FeNiO9P2Zn [Pnma, No. 62] by r2SCAN+U => conduction-band effective mass along b 0.94 m_0, electron m* (∥ a) 9.4 m_0
HI2Y [R3m, No. 160] by r2SCAN+rVV10 => in-plane (ab) electron effective mass 1.3 m_0, m_e* along c 0.50 m_0
barium molybdenum nitride BaMoN3 [C2/m, No. 12] by r2SCAN => conduction-band effective mass along b 0.96 m_0, electron effective mass at 5° from the normal to the bc plane 13 m_0, m_e* (5° from [001]) 16 m_0
C18H17FO2S [P-1, No. 2] by r2SCAN+rVV10 => m_e* at 13° from a 4.8 m_0, electron effective mass along a direction 3° from [111] 8.7 m_0, electron effective mass along a direction 15° from [01−1] 27 m_0